Simulation summary

* Ca/Ta co-substituted wurtzite AlN with cation-site fractions of 16.7% Ca and 8.33% Ta, stress-free, one quasi-random Al36Ca8Ta4N48 cell, single domain: GGA-PBEsol (remark: not checked against measurements) C11 272 GPa, C12 123 GPa, C13 111 GPa, C33 229 GPa, C44 77 GPa
* polar orthorhombic (Pca21) Hf0.5Zr0.5O2 with Y on 12.5% of the cation sites and W on 6.25% of the cation sites, stress-free, one quasi-random Hf13Zr13Y4W2O64 cell, single domain, axis 1 the long one and 3 along the polarization as counted from fluorite: GGA-PBEsol (remark: not checked against measurements) C11 314 GPa, C22 350 GPa, C33 347 GPa, C23 118 GPa, C13 98 GPa, C12 123 GPa
* wurtzite Al0.75Sc0.25N with La on 4.17% of the cation sites, stress-free, one quasi-random Al34Sc12La2N48 cell, single domain: GGA-PBEsol (remark: not checked against measurements) C11 285 GPa, C12 140 GPa, C13 122 GPa, C33 228 GPa, C44 86 GPa
* Mg/Ta co-substituted wurtzite AlN with cation-site fractions of 16.7% Mg and 8.33% Ta, (0001) film at -2% biaxial strain, one quasi-random Al36Mg8Ta4N48 cell, single domain: GGA-PBEsol (remark: not checked against measurements) C11 342 GPa, C12 152 GPa, C13 114 GPa, C33 315 GPa, C44 85 GPa
* Sr/Zr co-substituted wurtzite AlN with cation-site fractions of 8.33% Sr and 8.33% Zr, stress-free, one quasi-random Al40Sr4Zr4N48 cell, single domain: r2SCAN meta-GGA (remark: not checked against measurements) C11 313 GPa, C12 131 GPa, C13 110 GPa, C33 295 GPa, C44 94 GPa
* wurtzite AlN doped with 33.3% In on the cation sites, (0001) film at -2% biaxial strain, one quasi-random Al32In16N48 cell, single domain: r²SCAN+rVV10 (remark: not checked against measurements) C11 355 GPa, C12 155 GPa, C13 111 GPa, C33 379 GPa, C44 83 GPa
* wurtzite GaN with Ca on 12.5% of the cation sites and Ti on 12.5% of the cation sites, stress-free, one quasi-random Ga36Ca6Ti6N48 cell, single domain: GGA-PBEsol (remark: not checked against measurements) C11 265 GPa, C12 127 GPa, C13 104 GPa, C33 258 GPa, C44 70 GPa
* wurtzite AlN doped with 25% Lu on the cation sites, stress-free, one quasi-random Al36Lu12N48 cell, single domain: r²SCAN+rVV10 (remark: not checked against measurements) C11 309 GPa, C12 140 GPa, C13 125 GPa, C33 262 GPa, C44 97 GPa
* wurtzite AlN with Ca on 8.33% of the cation sites and Sn on 8.33% of the cation sites, stress-free, one quasi-random Al40Ca4Sn4N48 cell, single domain: HSE06 hybrid DFT (remark: not checked against measurements) C11 340 GPa, C12 130 GPa, C13 111 GPa, C33 314 GPa, C44 100 GPa
* polar orthorhombic (Pca21) Hf0.5Zr0.5O2 with uncompensated vacancies on 3.12% of the O sites, stress-free, one quasi-random Hf16Zr16O62 cell, single domain, axis 1 the long one and 3 along the polarization as counted from fluorite: r²SCAN+rVV10 (remark: not checked against measurements) C11 388 GPa, C22 386 GPa, C33 353 GPa, C23 122 GPa, C13 114 GPa, C12 155 GPa
* polar Pca2₁ Hf<sub>0.5</sub>Zr<sub>0.5</sub>O<sub>2</sub> containing Mg on 3.12% of cation sites together with compensating O-site vacancies on 1.56% of O sites, (001) film at 0% biaxial strain, one quasi-random Zr16Hf15MgO63 cell, single domain, axis 1 the long one and 3 along the polarization as counted from fluorite: GGA-PBEsol (remark: not checked against measurements) C11 360 GPa, C22 375 GPa, C33 374 GPa, C23 126 GPa, C13 113 GPa, C12 142 GPa
* polar Pca2₁ HfO<sub>2</sub> containing Er on 6.25% of cation sites together with compensating O-site vacancies on 1.56% of O sites, (001) film at -2% biaxial strain, one quasi-random Hf30Er2O63 cell, single domain, axis 1 the long one and 3 along the polarization as counted from fluorite: DFT-LDA (remark: not checked against measurements) C11 462 GPa, C22 408 GPa, C33 429 GPa, C23 157 GPa, C13 159 GPa, C12 213 GPa